Computed values

| Crystal | Space group | System | Method | Remark | Result |
|---|---|---|---|---|---|
| carbon (C) | Fd-3m | Mg(C)-Mg(C) associate, energetically preferred configuration in each charge state | DD-r²SCAN | - | lowest diagonal component of the elastic dipole tensor in its principal axes, for charge state -2 and a Fermi level at the valence band edge (positive if it swells the crystal) 23.6 eV; elastic dipole P_mid (intermediate eigenvalue, positive for outward expansion of the crystal), charge -2, EF = VBM 66.5 eV; most positive principal value of the elastic dipole tensor for charge state -2, Fermi level pinned at the VBM (positive for an expansive defect) 66.5 eV |
| alpha-quartz silica | P3221 | Al(Si)-Li(i) associate, energetically preferred configuration in each charge state | HSE06 | not checked against measurements | lowest eigenvalue of the elastic dipole tensor in charge state 0 (positive for lattice expansion) 1.2 eV; P2 (q = 0), elastic dipole tensor eigenvalue with P1 ≤ P2 ≤ P3 (positive for expansion) 2.1 eV; largest eigenvalue of the defect force-dipole tensor at charge 0 (positive when the defect expands the lattice) 5.2 eV |
| zinc oxide (ZnO) | - | Cu(Zn)-Zn(i) associate, energetically preferred configuration in each charge state | HSE06 | not checked against measurements | lowest diagonal component of the elastic dipole tensor in its principal axes, for charge state +1 and a Fermi level at the valence band edge (positive if it swells the crystal) 12.8 eV; elastic dipole P_mid (intermediate eigenvalue, positive for outward expansion of the crystal), charge +1, EF = VBM 13.6 eV; most positive principal value of the elastic dipole tensor for charge state +1, Fermi level pinned at the VBM (positive for an expansive defect) 17.5 eV |
| silver (Ag) | - | Pt(Ag)-V(Ag) associate, most stable configuration on the diffusion path | r2SCAN | a rival form or path lies close; the same calculation in PBEsol missed its lab check | minimum principal component of the elastic dipole tensor (positive = expansive) -5.7 eV; intermediate eigenvalue of the elastic dipole tensor (positive for lattice expansion) -5.4 eV; largest principal value of the elastic dipole tensor (positive for lattice expansion) -5.4 eV |
| aluminum nitride (AlN) | - | Ga(Al)-Hf(Al) associate, energetically preferred configuration in each charge state | DD-r²SCAN | not checked against measurements | lowest diagonal component of the elastic dipole tensor in its principal axes, for charge state +1 and a Fermi level at the valence band edge (positive if it swells the crystal) 11.8 eV; elastic dipole P_mid (intermediate eigenvalue, positive for outward expansion of the crystal), charge +1, EF = VBM 11.9 eV; most positive principal value of the elastic dipole tensor for charge state +1, Fermi level pinned at the VBM (positive for an expansive defect) 15.9 eV |
| cubic yttrium oxide | - | Ca(Y)-Hf(Y) associate, energetically preferred configuration in each charge state | DD-r²SCAN | the supercell may bias an open shell's anisotropy; unreliable, as a carrier is only weakly bound; not checked against measurements | lowest diagonal component of the elastic dipole tensor in its principal axes, for charge state -1 and a Fermi level at the valence band edge (positive if it swells the crystal) -4.3 eV; elastic dipole P_mid (intermediate eigenvalue, positive for outward expansion of the crystal), charge -1, EF = VBM -3.5 eV; most positive principal value of the elastic dipole tensor for charge state -1, Fermi level pinned at the VBM (positive for an expansive defect) -0.6 eV |
| A-type lanthanum oxide | - | F(O)-Sr(La) associate, energetically preferred configuration in each charge state | DD-r²SCAN | not checked against measurements | lowest eigenvalue of the elastic dipole tensor in charge state 0 (positive for lattice expansion) 0.8 eV; P2 (q = 0), elastic dipole tensor eigenvalue with P1 ≤ P2 ≤ P3 (positive for expansion) 3.7 eV; largest eigenvalue of the defect force-dipole tensor at charge 0 (positive when the defect expands the lattice) 4.4 eV |
| θ-Al2O3 | C2/m | interstitial N, in the lowest form on its migration path | r2SCAN | not checked against measurements | lowest diagonal component of the elastic dipole tensor in its principal axes, for charge state -1 and a Fermi level at the valence band edge (positive if it swells the crystal) 4.8 eV; elastic dipole P_mid (intermediate eigenvalue, positive for outward expansion of the crystal), charge -1, EF = VBM 10.2 eV; most positive principal value of the elastic dipole tensor for charge state -1, Fermi level pinned at the VBM (positive for an expansive defect) 21.3 eV |
| β-Ga2O3 | C2/m | Ir on Ga's site, in its lowest form at each charge | r2SCAN | the supercell may bias an open shell's anisotropy; not checked against measurements | lowest diagonal component of the elastic dipole tensor in its principal axes, for charge state +2 and a Fermi level at the valence band edge (positive if it swells the crystal) 1.3 eV; elastic dipole P_mid (intermediate eigenvalue, positive for outward expansion of the crystal), charge +2, EF = VBM 4.7 eV; most positive principal value of the elastic dipole tensor for charge state +2, Fermi level pinned at the VBM (positive for an expansive defect) 6.1 eV |
| rutile GeO2 | P42/mnm | Ga on Ge's site next to Si on Ge's site, in its lowest form at each charge | DD-r²SCAN | the supercell may bias an open shell's anisotropy; not checked against measurements | lowest diagonal component of the elastic dipole tensor in its principal axes, for charge state +1 and a Fermi level at the valence band edge (positive if it swells the crystal) -6.8 eV; elastic dipole P_mid (intermediate eigenvalue, positive for outward expansion of the crystal), charge +1, EF = VBM 1.3 eV; most positive principal value of the elastic dipole tensor for charge state +1, Fermi level pinned at the VBM (positive for an expansive defect) 10.8 eV |
| wurtzite beryllium oxide | - | Ga(i) defect, most stable configuration on the diffusion path | PBEsol | not checked against measurements | lowest diagonal component of the elastic dipole tensor in its principal axes, for charge state +3 and a Fermi level at the valence band edge (positive if it swells the crystal) 15.7 eV; elastic dipole P_mid (intermediate eigenvalue, positive for outward expansion of the crystal), charge +3, EF = VBM 17.7 eV; most positive principal value of the elastic dipole tensor for charge state +3, Fermi level pinned at the VBM (positive for an expansive defect) 36.2 eV |
| zirconium silicate (ZrSiO4) | I41/amd | P(Si)-V(O) associate, energetically preferred configuration in each charge state | DD-r²SCAN | the supercell may bias an open shell's anisotropy; not checked against measurements | lowest eigenvalue of the elastic dipole tensor in charge state 0 (positive for lattice expansion) -4.0 eV; P2 (q = 0), elastic dipole tensor eigenvalue with P1 ≤ P2 ≤ P3 (positive for expansion) -0.5 eV; largest eigenvalue of the defect force-dipole tensor at charge 0 (positive when the defect expands the lattice) 1.1 eV |
| monoclinic hafnium oxide | - | Ca(Hf)-Nb(Hf) associate, energetically preferred configuration in each charge state | r2SCAN | the supercell may bias an open shell's anisotropy; not checked against measurements | lowest diagonal component of the elastic dipole tensor in its principal axes, for charge state -2 and a Fermi level at the valence band edge (positive if it swells the crystal) 4.8 eV; elastic dipole P_mid (intermediate eigenvalue, positive for outward expansion of the crystal), charge -2, EF = VBM 7.3 eV; most positive principal value of the elastic dipole tensor for charge state -2, Fermi level pinned at the VBM (positive for an expansive defect) 15.8 eV |
| monoclinic zirconia | P21/c | Ta(Zr)-V(O) associate, energetically preferred configuration in each charge state | DD-r²SCAN | not checked against measurements | lowest diagonal component of the elastic dipole tensor in its principal axes, for charge state -1 and a Fermi level at the valence band edge (positive if it swells the crystal) -8.0 eV; elastic dipole P_mid (intermediate eigenvalue, positive for outward expansion of the crystal), charge -1, EF = VBM -4.9 eV; most positive principal value of the elastic dipole tensor for charge state -1, Fermi level pinned at the VBM (positive for an expansive defect) -0.5 eV |
| cubic scandium oxide | - | N(O)-V(O) associate, energetically preferred configuration in each charge state | r2SCAN | not checked against measurements | lowest diagonal component of the elastic dipole tensor in its principal axes, for charge state +1 and a Fermi level at the valence band edge (positive if it swells the crystal) 0.0 eV; elastic dipole P_mid (intermediate eigenvalue, positive for outward expansion of the crystal), charge +1, EF = VBM 6.0 eV; most positive principal value of the elastic dipole tensor for charge state +1, Fermi level pinned at the VBM (positive for an expansive defect) 6.9 eV |
| anatase titanium dioxide | - | Fe(i) defect, most stable configuration on the diffusion path | PBEsol | the supercell may bias an open shell's anisotropy; not checked against measurements | lowest diagonal component of the elastic dipole tensor in its principal axes, for charge state +3 and a Fermi level at the valence band edge (positive if it swells the crystal) 11.1 eV; elastic dipole P_mid (intermediate eigenvalue, positive for outward expansion of the crystal), charge +3, EF = VBM 15.5 eV; most positive principal value of the elastic dipole tensor for charge state +3, Fermi level pinned at the VBM (positive for an expansive defect) 20.3 eV |
| zinc-blende InP | F-43m | N on P's site next to a vacancy of P, in the lowest form on its migration path | PBEsol | a rival form or path lies close; the same calculation in r2SCAN missed its lab check | lowest diagonal component of the elastic dipole tensor in its principal axes, for charge state -1 and a Fermi level at the valence band edge (positive if it swells the crystal) -24.6 eV; elastic dipole P_mid (intermediate eigenvalue, positive for outward expansion of the crystal), charge -1, EF = VBM -23.5 eV; most positive principal value of the elastic dipole tensor for charge state -1, Fermi level pinned at the VBM (positive for an expansive defect) -13.9 eV |
| gallium nitride (GaN) | - | F(N)-Ge(Ga) associate, energetically preferred configuration in each charge state | DD-r²SCAN | not checked against measurements | lowest diagonal component of the elastic dipole tensor in its principal axes, for charge state +1 and a Fermi level at the valence band edge (positive if it swells the crystal) 2.6 eV; elastic dipole P_mid (intermediate eigenvalue, positive for outward expansion of the crystal), charge +1, EF = VBM 5.7 eV; most positive principal value of the elastic dipole tensor for charge state +1, Fermi level pinned at the VBM (positive for an expansive defect) 13.2 eV |
| disilicon dinitride oxide (Si2N2O) | Cmc21 | Sb(i) defect, most stable configuration on the diffusion path | r2SCAN | a rival form or path lies close; not checked against measurements | lowest diagonal component of the elastic dipole tensor in its principal axes, for charge state -1 and a Fermi level at the valence band edge (positive if it swells the crystal) 10.1 eV; elastic dipole P_mid (intermediate eigenvalue, positive for outward expansion of the crystal), charge -1, EF = VBM 13.5 eV; most positive principal value of the elastic dipole tensor for charge state -1, Fermi level pinned at the VBM (positive for an expansive defect) 37.3 eV |
| ordered Hf0.5Zr0.5O2 | Pc | Mg(Hf)-Ta(Hf) associate, chemically ordered alloy, most stable configuration at every charge state | r2SCAN | the supercell may bias an open shell's anisotropy; not checked against measurements | lowest eigenvalue of the elastic dipole tensor in charge state 0 (positive for lattice expansion) -5.1 eV; P2 (q = 0), elastic dipole tensor eigenvalue with P1 ≤ P2 ≤ P3 (positive for expansion) -3.6 eV; largest eigenvalue of the defect force-dipole tensor at charge 0 (positive when the defect expands the lattice) -0.7 eV |
| zinc-blende GaAs | F-43m | Hf on Ga's site next to a vacancy of Ga, in the lowest form on its migration path | HSE06 | a rival form or path lies close; the same calculation in r2SCAN missed its lab check | lowest diagonal component of the elastic dipole tensor in its principal axes, for charge state -2 and a Fermi level at the valence band edge (positive if it swells the crystal) -3.0 eV; elastic dipole P_mid (intermediate eigenvalue, positive for outward expansion of the crystal), charge -2, EF = VBM -1.0 eV; most positive principal value of the elastic dipole tensor for charge state -2, Fermi level pinned at the VBM (positive for an expansive defect) -0.7 eV |
| 4H-silicon carbide | - | B(C)-Ge(Si) associate, energetically preferred configuration in each charge state | r2SCAN | not checked against measurements | lowest eigenvalue of the elastic dipole tensor in charge state 0 (positive for lattice expansion) 4.5 eV; P2 (q = 0), elastic dipole tensor eigenvalue with P1 ≤ P2 ≤ P3 (positive for expansion) 13.5 eV; largest eigenvalue of the defect force-dipole tensor at charge 0 (positive when the defect expands the lattice) 14.3 eV |
| gallium antimonide (GaSb) | - | V(Sb)-H(i) associate, energetically preferred configuration in each charge state | DD-r²SCAN | not checked against measurements | lowest eigenvalue of the elastic dipole tensor in charge state 0 (positive for lattice expansion) -14.7 eV; P2 (q = 0), elastic dipole tensor eigenvalue with P1 ≤ P2 ≤ P3 (positive for expansion) -3.6 eV; largest eigenvalue of the defect force-dipole tensor at charge 0 (positive when the defect expands the lattice) 1.2 eV |
| BN | F-43m | C on B's site next to Si on B's site, in its lowest form at each charge | r2SCAN | the pair may not be bound; not checked against measurements | lowest diagonal component of the elastic dipole tensor in its principal axes, for charge state +2 and a Fermi level at the valence band edge (positive if it swells the crystal) 14.3 eV; elastic dipole P_mid (intermediate eigenvalue, positive for outward expansion of the crystal), charge +2, EF = VBM 15.2 eV; most positive principal value of the elastic dipole tensor for charge state +2, Fermi level pinned at the VBM (positive for an expansive defect) 15.7 eV |
| germanium (Ge) | - | Bi(Ge)-S(Ge) associate, energetically preferred configuration in each charge state | r2SCAN | - | lowest diagonal component of the elastic dipole tensor in its principal axes, for charge state +1 and a Fermi level at the valence band edge (positive if it swells the crystal) 3.8 eV; elastic dipole P_mid (intermediate eigenvalue, positive for outward expansion of the crystal), charge +1, EF = VBM 3.8 eV; most positive principal value of the elastic dipole tensor for charge state +1, Fermi level pinned at the VBM (positive for an expansive defect) 14.3 eV |
| cubic indium oxide | - | Zn(In)-V(O) associate, energetically preferred configuration in each charge state | DD-r²SCAN | not checked against measurements | lowest diagonal component of the elastic dipole tensor in its principal axes, for charge state +1 and a Fermi level at the valence band edge (positive if it swells the crystal) -5.3 eV; elastic dipole P_mid (intermediate eigenvalue, positive for outward expansion of the crystal), charge +1, EF = VBM -1.5 eV; most positive principal value of the elastic dipole tensor for charge state +1, Fermi level pinned at the VBM (positive for an expansive defect) 0.5 eV |
| magnesium oxide (MgO) | - | Sc(Mg)-Ti(Mg) associate, energetically preferred configuration in each charge state | DD-r²SCAN | the supercell may bias an open shell's anisotropy; not checked against measurements | lowest diagonal component of the elastic dipole tensor in its principal axes, for charge state +1 and a Fermi level at the valence band edge (positive if it swells the crystal) 7.9 eV; elastic dipole P_mid (intermediate eigenvalue, positive for outward expansion of the crystal), charge +1, EF = VBM 9.3 eV; most positive principal value of the elastic dipole tensor for charge state +1, Fermi level pinned at the VBM (positive for an expansive defect) 10.5 eV |
| cadmium telluride (CdTe) | - | As(Te)-H(i) associate, energetically preferred configuration in each charge state | HSE06 | not checked against measurements | lowest eigenvalue of the elastic dipole tensor in charge state 0 (positive for lattice expansion) 0.2 eV; P2 (q = 0), elastic dipole tensor eigenvalue with P1 ≤ P2 ≤ P3 (positive for expansion) 0.2 eV; largest eigenvalue of the defect force-dipole tensor at charge 0 (positive when the defect expands the lattice) 1.1 eV |
| cubic boron arsenide | - | Mn(i) defect, most stable configuration on the diffusion path | PBEsol | not checked against measurements | lowest eigenvalue of the elastic dipole tensor in charge state 0 (positive for lattice expansion) 7.1 eV; P2 (q = 0), elastic dipole tensor eigenvalue with P1 ≤ P2 ≤ P3 (positive for expansion) 7.1 eV; largest eigenvalue of the defect force-dipole tensor at charge 0 (positive when the defect expands the lattice) 10.1 eV |
| diamond cubic Si | Fd-3m | Se on Si's site next to Se on Si's site, in its lowest form at each charge | DD-r²SCAN | - | lowest diagonal component of the elastic dipole tensor in its principal axes, for charge state +1 and a Fermi level at the valence band edge (positive if it swells the crystal) 3.0 eV; elastic dipole P_mid (intermediate eigenvalue, positive for outward expansion of the crystal), charge +1, EF = VBM 3.0 eV; most positive principal value of the elastic dipole tensor for charge state +1, Fermi level pinned at the VBM (positive for an expansive defect) 13.5 eV |
| zinc-blende AlAs | F-43m | O on As's site next to Si on Al's site, in its lowest form at each charge | HSE06 | not checked against measurements | lowest eigenvalue of the elastic dipole tensor in charge state 0 (positive for lattice expansion) -19.1 eV; P2 (q = 0), elastic dipole tensor eigenvalue with P1 ≤ P2 ≤ P3 (positive for expansion) -19.1 eV; largest eigenvalue of the defect force-dipole tensor at charge 0 (positive when the defect expands the lattice) -0.2 eV |